otherwise Cl-terminated Si(001)-(2×1), reaction SnCl2(g) → SnCl2* (addition to dangling bonds; the Sn atom bridges the two sites) at the two atoms of one dimer (bare Ge and bare Ge), simulation cell of area 2.36 nm² | rev-vdW-DF2//r2SCAN+rVV10 (remark: not checked against measurements) | reaction energy ΔEr with respect to the isolated reactants -0.75 eV
Si2N2O (Cmc21), vanadium (V, which isn't a vacancy) on Si's site, charge -1, spin 1, about C1 symmetry, nucleus: V with 1 O at 1.81 Å and 3 N at 1.92 to 1.95 Å, part of the defect and with the most spin | PBEsol on HSE06 geometries | spin-up minus spin-down electron count in the atom's Voronoi cell 1.753 electrons
dissociation of adsorbed SiBrI₂ to adsorbed SiI₂ and Br on Sc/Si-terminated ScSi(010) (unit cell with c < a < b) | rev-vdW-DF2 (remark: the saddle is mainly another motion than the bond's breaking; a reactant or product has no intact minimum; further bonds break past the saddle) | r(Br···Si) of the scissile bond in the transition structure 2.32 angstrom | modulus of the imaginary harmonic frequency of the transition structure on a rigid slab 29 cm⁻¹ | net adsorbate charge at the transition state from Bader analysis -1.16 e | ΔE_ZPE‡ for the forward reaction 0.00 eV
Nb₂N (P3̄1m, #162), Ge diffusion via vacancies, at a Nb lattice site with a paired Nb vacancy, rich limits bounded by the pure elements or by spontaneously forming vacancies, no competing compounds included | RPBE on r2SCAN geometries (remark: the same calculation in r2SCAN missed its lab check; diffusion in real samples may be far faster) | diffusion activation energy at the equilibrium vacancy concentration under Nb-rich conditions 5.03 eV | diffusion activation energy at the equilibrium vacancy concentration under N-rich conditions 3.81 eV